Calculated properties

| Formula | System | Theory | Remark | Result |
|---|---|---|---|---|
| Ge–H bond of Ge(SiH3)3–H, a SiGe cluster model, cleaved by F⁻ with NH4⁺ in water | adduct-free direct pathway, 1 M etchant as a preformed complex, 3 added explicit waters | LC-ωPBE-D3(BJ)/SMD//B3LYP-D4 | this method missed its lab check | G(reactant complex) − G(separated reactants) at 25 °C 24.6 kJ/mol; transition-state Gibbs energy with respect to the separated reactants at 25 °C (Ge-F bond forming, Ge-H bond breaking, hydrogen transfer) 160.1 kJ/mol; Gibbs free energy of the product complex relative to the separated reactants at 25 °C 70.1 kJ/mol |
| the aqueous cleavage of the Si-O bond of Si(OH)2F-OSi(OH)3 (a cluster model of SiO2) by HF2⁻ | 4 further explicit waters, etchant at 1 mol/L, associative path | LC-ωPBE-D3(BJ)/SMD//B3LYP-D4 | this method missed its lab check | G(reactant complex) − G(separated reactants) at 25 °C -4.7 kJ/mol; ΔG_TS1 referenced to the separate reactants (Si–F bond making and H transfer, T = 25 °C) 22.6 kJ/mol; ΔG(INT) vs. separated reactants (adduct, 25 °C) 4.5 kJ/mol; Gibbs free energy of the product complex relative to the separated reactants at 25 °C -5.7 kJ/mol |
| aqueous cleavage of the Sn-O bond of Sn(CH3)(OH)2-OSn(OH)2CH3 (a cluster model of a tin-oxo resist) by water (helped by NH3) | extra explicit H2O: 3, etchant: 1 mol/L, reaction type: hydrolysis | r2SCAN-D4/SMD//B3LYP-D4 | this method missed its lab check; includes the metal's uptake of water; the metal may hold too few waters; forms with a further bridge, which can be much lower, were left out | G(reactant complex) − G(separated reactants) at 25 °C -45.8 kJ/mol; activation free energy ΔG‡ for breaking the Sn-O bond at 25 °C (referenced to infinitely separated reactants) -14.8 kJ/mol; Gibbs free energy of the product complex relative to the separated reactants at 25 °C -28.8 kJ/mol |
| aqueous oxidation of the Ge-Ge bond of Ge(OGeH3)(GeH3)2-GeH3 (a cluster model of germanium under its native oxide) by HO2⁻ | reactants plus 3 explicit H2O, etchant conc. 1 M, multistep oxidative route | ωB97M-V/SMD//B3LYP-D4 | this method missed its lab check | G(reactant complex) − G(separated reactants) at 25 °C 15.1 kJ/mol; ΔG(INT) vs. separated reactants (adduct, 25 °C) 12.8 kJ/mol; Gibbs free energy of TS2 (Ge–O bond formation, Ge–Ge and O–O bond cleavage) relative to the separated reactants at 25 °C 80.0 kJ/mol; Gibbs free energy of the product complex relative to the separated reactants at 25 °C -344.4 kJ/mol |
| HF-mediated Mo–O bond scission in the MoO3 model cluster MoO2(OH)-OMoO2OH in water | 6 additional explicit water molecules, 1 M etchant, pathway in which the metal first binds the incoming group | PBE0-D3(BJ)/SMD//B3LYP-D4 | this method missed its lab check; includes the metal's uptake of water; the metal may hold too few waters; forms with a further bridge, which can be much lower, were left out | G(reactant complex) − G(separated reactants) at 25 °C 22.0 kJ/mol; ΔG_TS1 referenced to the separate reactants (Mo–F bond making and H transfer, T = 25 °C) 24.3 kJ/mol; relative free energy ΔG of IM1 at 25 °C (bond still intact, new ligand other than water at the metal centre, separated reactants taken as zero) -3.7 kJ/mol; Gibbs free energy of the second transition state (H transfer) relative to the separated reactants at 25 °C 3.1 kJ/mol; Gibbs energy of the 2nd intermediate with respect to the infinitely separated reactants at 25 °C (bond retained, new group other than water coordinated to the metal) 18.3 kJ/mol; Gibbs free energy change from the isolated reactants to transition state 3 (molybdenum–oxygen bond scission) at 25 °C 31.8 kJ/mol |
| F⁻-mediated splitting of AlCl2(H2O)-NHAl(OH)2(H2O) (AlN model cluster) at its Al–N bond under aqueous conditions | 3 additional explicit water molecules, 1 M etchant, pathway in which the metal first binds the incoming group | PBE0-D3(BJ)/SMD//B3LYP-D4 | this method missed its lab check; includes the metal's uptake of water; the metal may hold too few waters; forms with a further bridge, which can be much lower, were left out | G(reactant complex) − G(separated reactants) at 25 °C -15.2 kJ/mol; Gibbs free energy of the first transition state (Al-F bond formation and 2 H transfers) relative to the separated reactants at 25 °C 11.4 kJ/mol; G_rel of the intermediate after coordination of a new non-water ligand to the metal and before bond cleavage (25 °C, reference: separated reactants) -37.8 kJ/mol; G_rel(TS2) at 25 °C (Al–N bond rupture, isolated reactants = 0) 11.9 kJ/mol; Gibbs free energy of the product complex relative to the separated reactants at 25 °C -71.2 kJ/mol |
| the aqueous cleavage of the Ge-Ge bond of GeH-Ge at a corner of a ten-atom cage cut from germanium and capped with H, as on a (111) face (a cluster model of germanium) by HF2⁻ | 3 further explicit waters, etchant at 1 mol/L, direct path with no adduct | PBE0-D3(BJ)/SMD//B3LYP-D4 | this method missed its lab check | G(reactant complex) − G(separated reactants) at 25 °C 24.6 kJ/mol; intermediate free energy referenced to the free reactants (bond broken, entering group bonded to the centre, 25 °C) 145.6 kJ/mol; Gibbs free energy of the second transition state (H transfer) relative to the separated reactants at 25 °C 149.7 kJ/mol; Gibbs free energy of the product complex relative to the separated reactants at 25 °C 78.8 kJ/mol |
| aqueous oxidation of the Si-As bond of SiH2(OH)-AsH2 (a cluster model of arsenic-doped silicon) by H2O2 with HCl | +3 explicit H2O, [preassociated etchant] = 1 M, stepwise oxidation | PBE0-D3(BJ)/SMD//B3LYP-D4 | this method missed its lab check | G(reactant complex) − G(separated reactants) at 25 °C 12.2 kJ/mol; Gibbs free energy of the first intermediate (adduct) relative to the separated reactants at 25 °C 44.3 kJ/mol; Gibbs free energy of the second transition state (H transfer) relative to the separated reactants at 25 °C 44.0 kJ/mol; G_rel of intermediate 2 (adduct, 25 °C, reference: reactants at infinite separation) 43.1 kJ/mol; TS3 Gibbs energy relative to the separated reactants at 25 °C (As-O formation, Si-As rupture, O-O rupture, H transfer) 76.8 kJ/mol; Gibbs free energy of the product complex relative to the separated reactants at 25 °C -365.9 kJ/mol |